- K2RuOsP2 (P-4m2): r²SCAN+rVV10 V/N 27 A^3/atom
- m-hafnium(IV) oxide, As replacing O, 4e Wyckoff site, (x, y, z) = (0.43, 0.17, 0.66): r²SCAN with HSE06 band edges (remark: further charges may be stable) PL FWHM (300 K, hole capture, initial charge -1) 0.62 eV
- GaxAl1−xSb (x = 0.889) (F-43m), configurationally random alloy: HSE06 L-valley energy gap measured from the VBM 1.12 eV, energy gap E_g from the VBM to the CB valley at k ≈ (0.39, 0.39, 0.39) 1.18 eV, energy gap E_g from the VBM to the CB valley at k ≈ (0.89, 0, 0) 1.42 eV
- orthorhombic yttrium(III) fluoride, migration of the Fe interstitial, q = 0, unpaired electrons: 2: HSE06 (remark: The lowest form's or the saddle's largest moves, in the smaller cell and then in HSE06, add up to over 0.8 Å, so HSE06's value is less sure; this method missed its lab check) energy barrier to migration along [0 1 0] 0.26 eV
- BaYCuS3 (Cmcm), (100) face, terminated by BaYCuS3 over BaYCuS3, from the bulk band edges: r2SCAN E_vac − E_VBM 4.1 eV
- m-zirconium(IV) oxide, complex formed by Mg replacing Zr and Ca replacing Zr: r2SCAN (remark: the host may rearrange around Ca_Zr–Mg_Zr(0); the host may rearrange around Ca_Zr(0)) E_bind for (Ca_{Zr}–Mg_{Zr})^{0} formed from Ca_{Zr}^{0} + Mg_{Zr}^{0} (energy released on pairing) 0.82 eV
- SbPS4 (P-1), S on Sb's site, site 2i at 0.14 0.98 0.34: r²SCAN+rVV10 with HSE06 band edges number of unpaired electrons in the +1 charge state 0.00, number of unpaired electrons in the 0 charge state 1, number of unpaired electrons in the -1 charge state 0.00
- Mg2SnGeN4 (Pmn2_1), neutral Ge vacancy, at the Ge-rich extreme: r2SCAN variation of the total magnetic moment 0.0 μB
- Y2ZnSe4 (Fd-3m), Zn on Y's site: r²SCAN+rVV10 with HSE06 band edges zero-phonon line energy E_ZPL for capture of an electron by the defect with charge 0 0.63 eV, Franck–Condon shift for electron capture at charge 0 0.48 eV, mean energy of the phonons coupled to electron capture by a center of charge 0 18 meV, S (Huang–Rhys, lower bound) for e⁻ capture at q = 0 26.3, classical ΔE_b for nonradiative electron capture at charge 0 0.01 eV
- beta-BaVSi2O7, (101) face, terminated by O over O and V: r²SCAN+U O surface-atom displacement along the outward normal, referenced to the slab center -0.05 angstrom
- Sr3Al2As4 (C2/c), Mg replacing Al: HSE06 (remark: further charges may be stable) E(0/-1) - E_VBM 0.02 eV, E_CBM - E(0/-1) 1.76 eV
- calcium carbodiimide (CaCN2) (R-3m), N self-interstitial: HSE06 E(+1/0) - E_VBM 1.81 eV, E_CBM - E(+1/0) 3.01 eV, E(0/-1) - E_VBM 2.16 eV, E_CBM - E(0/-1) 2.66 eV, E(-1/-2) - E_VBM 3.71 eV, E_CBM - E(-1/-2) 1.10 eV
- MoSb2O6 (P-1), (100) surface, ending in Sb over O and O: r2SCAN surface energy per unit area 0.4 J m⁻²
- Zr3Zn3N (Fd-3m), (111) face, terminated by 3 Zr over ZnN3: r2SCAN work function Φ 3.3 eV
- anti-K2NiF4-type Ca4Bi2O, (110) face, terminated by a half-occupied layer of Ca over Ca2Bi2O: r²SCAN+rVV10 average surface stress (f_xx + f_yy)/2 (positive in tension) 0.5 N/m
- InSbS3 (Pnma), In vacancy: r²SCAN+rVV10 with HSE06 band edges (remark: further charges may be stable) E(+3/+1) - E_VBM 0.62 eV, E_CBM - E(+3/+1) 1.51 eV, E(+1/-3) - E_VBM 1.14 eV, E_CBM - E(+1/-3) 1.00 eV